DFT results

According to DFT-r2SCAN, Zr2Co2Ga (C2/m) has an a-axis lattice constant of 8.536 Å, a cell parameter along the b axis of 5.213 Å, a c lattice constant of 3.984 Å, a crystallographic density D<sub>x</sub> of 7.837 g/cm3, an average nearest-neighbour interatomic distance of 2.505 Å and an avg. distance from Ga to its 4 NNs of 2.439 Å.
According to DFT-HSE06, the (100) surface of AgW (#67) (4.7 Å thick film) has a calculated band gap of 0.00 eV.